Simulation summary

- Cd2Cs4SSe3 in No. 8: DFT-r2SCAN electron effective mass 0.29 m0